Computed values

Calculations on an In atom (neighbours O at 2.00, 2.06, 2.09 and 2.13 Å; nearest metal In at 3.26 Å; 2.4 Å from the defect) at an O vacancy (charge +2; the missing O was bonded to 3 In and 1 Ga; nearest metals In at 2.4 Å, In at 2.6 Å, Ga at 2.7 Å, In at 3.0 Å and Zn at 3.6 Å) in InGaZnO4 (amorphous, low density, 4.75 g/cm³) with r²SCAN (remark: such values missed their lab check, which had only other elements; a learned potential made the glass; the structure isn't a minimum in HSE06; includes a lasting rearrangement of the glass) yield a ¹¹⁵In nuclear quadrupole coupling constant (C_Q) of -273 MHz and an asymmetry parameter of the nuclear quadrupole interaction of 0.56.